Calculated properties

formula & system & functional & remark & (+1/0) CTL referenced to the VBM of β-Ga$_2$O$_3$ [eV] \\
\hline
near-interface O vacancy complexed with 2 H atoms at a-SiO$_2$/β-Ga$_2$O$_3$($\bar{2}$01) & 1.0 Å into the β-Ga2O3 from interface 1 & HISS & one site in one model; a metastable level in HSE06; the same calculation in HSE06 missed its lab check & 3.99 \\